Calculated properties

cubic In1 Sn1 Zn1(110) (F-43m, #216) (t_film = 4.6 Å) was studied in DFT-PBEsol, where its E_surf equals 0.56 J/m2. tetragonal Al2 Pt1 Y1 Zn1(100) (I4mm, #107) (t_film = 6.1 Å) was studied in DFT-r2SCAN, where its E_surf equals 1.52 J/m2. The (010) surface of NiAgIn2 (Imm2) (6.5 Å film) was studied in DFT-r2SCAN (remark: doubtful: the cell's symmetry or starting geometry may have kept it from a lower structure), where its E_surf equals 0.94 J/m2. Within DFT-PBEsol, rhombohedral Bi1 K1 Se2(11-20) (R3m, #160) (t_film = 4.2 Å) is found to have an E_surf of 0.27 J/m2. trigonal Au2 Ga1 Sc1 Zn2(10-10) (P-3m1, #164) (t_film = 11.6 Å) was studied in HISS (remark: doubtful: it includes the strain energy of another functional's geometry), where its E_surf equals 1.11 J/m2. tetragonal Co2 La1 P2(100) (P4/nmm, #129) (t_film = 6.0 Å) was studied in DFT-PBEsol, where its E_surf equals 1.48 J/m2. Within DFT-r2SCAN, tetragonal Ni4 P2 Y1(001) (P4₂/mnm, #136) (t_film = 8.9 Å) is found to have an E_surf of 1.87 J/m2. The (001) surface of CrAl2 (I41/amd) (11.5 Å film) was studied in DFT-HSE06 (remark: doubtful: it includes the strain energy of another functional's geometry), where its E_surf equals 1.20 J/m2.